DFT results

r2SCAN+rVV10 run on bare (010) face of alpha-phase MoO3, ligand transfer O* + SO2Cl2 → O-SO2Cl* + Cl*, which hands Cl to a top Mo atom (originally bonded to 6 O), 1.29 nm² cell (remark: the slab may be too thin) finished: length of the new Cl-Mo bond in the product = 2.29 Å, length of the new S-O bond in the product = 1.56 Å